KNa3H4 in Pm-3m was studied in PBE+D3(BJ), where its theoretical E_g equals 2.9 eV.

TlLuS2 in R-3m was studied in DFT (PBE), where its theoretical E_g equals 1.2 eV.

When BAs (F-43m) is measured, the band gap is 1.82 eV (zincblende). cubic BAs was studied in revPBE, where its theoretical E_g equals 1.3 eV.

tetragonal PtTa2W in #123 was studied in DFT (PBE), where its theoretical E_g equals 0.0 eV.